Calculated properties

We ran r2SCAN+U on Mn3GaO6 in Ia-3 and found that its mean atomic volume is 10.4 Å³ per atom.

We ran r²SCAN on Co2MgY in Pmma and found that its formation energy is -0.10 eV/atom.